aluminum (space group Fm-3m, No. 225), uniaxial tension along [100] superimposed on a constant hydrostatic pressure of 4 GPa, other stress components relaxed, stress and strain relative to the hydrostatic state by r²SCAN (remark: past the first instability in r2SCAN) => ΔH at tensile strain ε = 20% 169.7 meV/atom, ΔH at tensile strain ε = 22.5% 206.5 meV/atom, ΔH at tensile strain ε = 25% 245.3 meV/atom, ΔH at tensile strain ε = 27.5% 285.7 meV/atom, ΔH at tensile strain ε = 30% 327.0 meV/atom, ΔH at tensile strain ε = 32.5% 368.8 meV/atom
N(CH3)2* adlayer on ε-TaN(10-11) (N termination), in-plane cell area 1.12 nm² by RPBE//rev-vdW-DF2 (remark: not checked against measurements) => average formation energy ΔE_form per adsorbed species at 0.9 adsorbates/nm², with gaseous CH4, NH3 and H2 as references 1.12 eV, average formation energy ΔE_form per adsorbed species at 1.8 adsorbates/nm², with gaseous CH4, NH3 and H2 as references 1.14 eV, average formation energy ΔE_form per adsorbed species at 2.7 adsorbates/nm², with gaseous CH4, NH3 and H2 as references 1.19 eV, average formation energy ΔE_form per adsorbed species at 3.6 adsorbates/nm², with gaseous CH4, NH3 and H2 as references 1.22 eV, average formation energy ΔE_form per adsorbed species at 4.5 adsorbates/nm², with gaseous CH4, NH3 and H2 as references 1.61 eV, average formation energy ΔE_form per adsorbed species at 5.4 adsorbates/nm², with gaseous CH4, NH3 and H2 as references 2.10 eV
Langmuir-Hinshelwood step hfac* + HCOOH* → Hhfac* + HCOO* on Ir(211), Hhfac: hexafluoroacetylacetone (enol), hfac: hexafluoroacetylacetonate by harmonic transition-state theory on r²SCAN+rVV10//rev-vdW-DF2 (remark: the same calculation in rev-vdW-DF2 missed its lab check on barriers) => log10 of the forward reaction rate per site in s⁻¹ at unit coverages and 200 °C 7.5, log10 of the forward reaction rate per site in s⁻¹ at unit coverages and 300 °C 8.3, log10 of the forward reaction rate per site in s⁻¹ at unit coverages and 400 °C 8.8, log10(k_rev/s⁻¹) at 300 °C, per site at unit coverages 1.3
wurtzite AlN with 8.33% Y on the cation sublattice, (0001) film, biaxial strain ε = +1%, one quasi-random cation arrangement in an Al44Y4N48 cell by r²SCAN (remark: not checked against measurements) => lattice parameter a 3.202 Å, c-axis lattice constant 4.993 Å
Si-C bond breaking by HF in the water-solvated Si(OH)F2-CH3 cluster model of a low-permittivity organosilicate, with 3 extra explicit water molecules and 1 M etchant, via an associative route by PBE0-D3(BJ)/SMD//B3LYP-D4 (remark: this method missed its lab check; the change with temperature is unreliable) => per-bond log10 TST rate (rate in s⁻¹) for 1 M etchant at T = 80 °C -10.1
Cu2O(100) with 5.6 bridging OH per nm² (a model of copper's native oxide), inhibitor layer of butylphosphonic acid (bound by BuPO3H2 + OH* → PC4H10O3* + H2O), 1.43 nm² cell by rev-vdW-DF2//r²SCAN+rVV10 (remark: r2SCAN+rVV10 missed its lab check on layers' densities and losses) => ΔE per molecule added, θ = 4.2 → 4.9 nm⁻² 0.14 eV, ΔE per molecule added, θ = 4.9 → 5.6 nm⁻² -0.82 eV
amorphous In-Ga oxide (In:Ga = 3:1), In atom (bonded to 6 O; to 5 O without the defect; 3.56 Å from the defect) at an O vacancy (charge +2; the missing O was bonded to 1 In and 2 Ga; nearest metals Ga at 2.0 Å, Ga at 2.1 Å, In at 2.2 Å, Ga at 3.2 Å and In at 3.2 Å) by r²SCAN (remark: not checked against measurements; a learned potential made the glass; without the cell's charged background, about 0.2 eV higher per unit of positive charge; with the core hole its sign may differ) => initial-state contribution to the In 1s binding energy shift from the average over In atoms in the defect-free film -0.49 eV, In 1s binding energy shift without final-state effects, relative to the same atom in the absence of the defect -0.13 eV
the gas-phase dissociative ionization e⁻ + LaH(OMe)2 → LaH(OMe)⁺ + OCH3 + 2 e⁻ by r²SCAN-D4//ωB97X-D3(BJ) (remark: not checked against measurements) => thermodynamic energy threshold E_thr at 0 K 9.70 eV
tungsten (space group Im-3m, No. 229), isolated 0.9 nm thick (110) slab, 4-layer slab at 300 K, current in the [1-1-1] direction by PBEsol + non-self-consistent spin-orbit coupling on rescaled r²SCAN geometries (remark: not checked against measurements) => ballistic conductance per unit width 14.7 G₀/nm, ballistic conductance per unit area 1.27 ×10¹⁵ S/m², ballistic conductance per unit area relative to bulk 1.46, CRTA conductivity divided by the bulk value at identical τ 1.14
amorphous HfO2 with 6.7 OH per nm², reaction O-H* + Ru(EtCp)2 → O-Ru(EtCp)* + EtCpH (Ru(EtCp)2 = bis(ethylcyclopentadienyl)ruthenium) at a full inhibitor layer of ethanol (bound by EtOH + OH* → C2H5O* + H2O; 5.9 per nm²), less one molecule per cell,, 1.19 nm² cell by r²SCAN+rVV10 (remark: an unconfirmed saddle; one patch of a glass that a learned potential made) => H–C distance of the forming or breaking bond in the activated complex 1.10 Å, Ru–O distance of the forming or breaking bond in the activated complex 3.22 Å, O–H distance of the forming or breaking bond in the activated complex 2.13 Å, minimum reacting Ru-C separation at the transition state among 5 2.17 Å, d(Ru–C)_TS, longest of 5 reacting pairs 2.56 Å
the gas-phase reaction BF3 → BF2 + F by a collision-limit estimate on r²SCAN-D4//PBE0-D3(BJ) (remark: not checked against measurements) => upper limit of log10 k∞ (k∞ in s⁻¹) at 200 °C -58.5, upper limit of log10 k∞ (k∞ in s⁻¹) at 300 °C -45.2, upper limit of log10 k∞ (k∞ in s⁻¹) at 400 °C -35.8
amorphous InGaZnO4 (a-InGaZnO4), Ga atom (neighbours O at 1.82, 1.82, 1.87 and 1.89 Å; nearest metal Ga at 2.93 Å; 2.61 Å from the defect) at interstitial H (charge +1; as a hydroxyl; nearest metals Ga at 2.4 Å, Zn at 2.6 Å, Ga at 2.6 Å, Ga at 3.1 Å and Zn at 3.1 Å) by HSE06 on r²SCAN geometries (remark: such values missed their lab check; a learned potential made the glass) => ⁷¹Ga QCC (C_Q) -24.3 MHz, quadrupolar asymmetry 0.67
amorphous TiO2 with 4.1 OH per nm², reaction O-H* + HfCl4 → O-HfCl3* + HCl at a full inhibitor layer of (dimethylamino)trimethylsilane (bound by SiMe3(NMe2) + H* → SiC3H9* + C2H7N; 3.4 per nm²), less one molecule per cell,, 1.46 nm² cell by rev-vdW-DF2//r²SCAN+rVV10 (remark: not checked against measurements; one patch of a glass that a learned potential made) => transition-state energy referenced to the reactants at infinite separation -0.54 eV, energy barrier with respect to the adsorbed state 0.80 eV, ΔE‡ shift of the TS level by the inhibitor (inhibited − uninhibited, best site on each) 0.63 eV, reaction energy to the adsorbed products, relative to the separated reactants -0.77 eV, ΔE, separated reactants → separated products -0.55 eV
amorphous SiO2 with 4.1×10¹⁴ OH/cm², triethylaluminium adsorbed on a full inhibitor layer of (dimethylamino)trimethylsilane (bound by SiMe3(NMe2) + H* → SiC3H9* + C2H7N; 2.8 per nm²), A = 1.45 nm² per cell by HSE06-D3(BJ)//r²SCAN+rVV10 (remark: not checked against measurements; one patch of a glass that a learned potential made; the slab has a lower form) => adsorption energy for molecular (undissociated) adsorption, negative if favourable -0.75 eV
amorphous Ga2O3 (a-Ga2O3), O atom (bonded to 4 Ga at 1.87 to 2.32 Å), quenched, defect-free, sample ID 4 by HSE06 on r²SCAN geometries (remark: such values missed their lab check; a learned potential made the glass) => ¹⁷O quadrupole coupling constant (C_Q) 3.81 MHz
pair of neutral F and Ar atoms in vacuum, positive sign corresponds to δ+ on Ar, lowest electronic state obtained by scalar-relativistic r²SCAN => μ at 2.4 Å separation 0.92 D
Ru monomer on Cu(111) with a quarter of the first-layer atoms replaced by Si by transition-state theory on PBEsol with r²SCAN+rVV10's prefactor (remark: not checked against measurements; functionals disagree on its spin; the added element's arrangement is assumed; the prefactor is assumed, and may be tenfold off) => exchange frequency per pathway with a surface atom at 25 °C 4e-06 s⁻¹, exchange frequency per pathway with a surface atom at 100 °C 0.017 s⁻¹, exchange frequency per pathway with a surface atom at 250 °C 230 s⁻¹, exchange frequency per pathway with a surface atom at 400 °C 45000 s⁻¹
amorphous In-Ga-Zn-O (In:Ga:Zn = 1:1:2), Zn atom (bonded to 4 O; 3.01 Å from the defect) at an O vacancy holding one H (charge -1; as H on metal; the missing O was bonded to 2 Ga and 1 Zn; nearest metals Ga at 1.6 Å, Zn at 2.0 Å, In at 3.0 Å, Zn at 3.2 Å and Zn at 3.4 Å) by LAK on r²SCAN geometries (remark: such values missed their lab check; a learned potential made the glass; it may ionize in a larger cell; metals trap two of the electrons, and in HSE06 such forms are almost never as stable as charge +1; includes a lasting rearrangement of the glass) => ⁶⁷Zn NQCC (C_Q) 32.6 MHz
gaseous BF3, name: boron trifluoride by ωB97X-D3(BJ) => vibrational wavenumber in the harmonic approximation (mode 1 out of 6, lowest first) 470 cm-1, vibrational wavenumber in the harmonic approximation (mode 2 out of 6, lowest first) 473 cm-1, vibrational wavenumber in the harmonic approximation (mode 3 out of 6, lowest first) 689 cm-1, vibrational wavenumber in the harmonic approximation (mode 4 out of 6, lowest first) 888 cm-1, vibrational wavenumber in the harmonic approximation (mode 5 out of 6, lowest first) 1470 cm-1, vibrational wavenumber in the harmonic approximation (mode 6 out of 6, lowest first) 1472 cm-1
dissociation of adsorbed CH3CO into adsorbed CH3C and O on Rh(111) by RPBE//rev-vdW-DF2 => energy barrier for the surface reaction from the adsorbed initial state 1.49 eV
gold (space group Fm-3m, No. 225), isolated 3.1 nm thick (100) slab, 15-layer slab at 300 K, current in the [011] direction by RPBE on rescaled r²SCAN geometries (remark: not checked against measurements) => width-normalized ballistic conductance at ΔE_F = -0.2 eV 34.1 G₀/nm, width-normalized ballistic conductance at ΔE_F = -0.1 eV 34.5 G₀/nm, width-normalized ballistic conductance at ΔE_F = +0.1 eV 34.6 G₀/nm, width-normalized ballistic conductance at ΔE_F = +0.2 eV 34.8 G₀/nm
gaseous AsHF⁻, singlet, anion of: fluorohydridoarsenic by ωB97X-D3(BJ) => Hirshfeld charge q(As) -0.55 e, Hirshfeld charge q(H) -0.11 e, Hirshfeld charge q(F) -0.34 e
layered hexagonal phase of AlN with a gallium cation fraction of 33.3%, constrained to stay flat, σ = 0, single SQS configuration, Al32Ga16N48 by r²SCAN (remark: the same calculation in HSE06 missed its lab check) => theoretical energy gap (counting any defect levels) 3.14 eV
bare (0001) face of ruthenium, reaction Ru(PhEt)(Et-chd) → Ru(PhEt)* + Et-chd* (Ru(PhEt)(Et-chd) = (1-ethyl-1,4-cyclohexadiene)(ethylbenzene)ruthenium) at a full inhibitor layer of (dimethylamino)trimethylsilane (bound by SiMe3(NMe2) → SiC5H14N* + ½ H2; 1.9 per nm²), less one molecule per cell,, A = 1.57 nm² per cell by r²SCAN+rVV10 (remark: not checked against measurements; the inhibitors move aside, over an unknown barrier) => reaction energy to the adsorbed products, relative to the separated reactants -1.78 eV